Calculated properties

Sc₂MnNbO₇ (#8) | HLE17 | magnetic moment 0.36 μ_B/atom
MnNb₂O₆ (#12) | DFT-HSE06 | magnetic moment 0.56 μ_B/atom
W₂Cr₃Fe (#38) | AM05 | magnetic moment 0.36 μ_B/atom
Ni₄Au (#166), external pressure of 8 GPa | MS1 (remark: doubtful: the cells may be in different spin or electronic states, so their differences needn't come from the stated change) | magnetic moment 0.61 μ_B/atom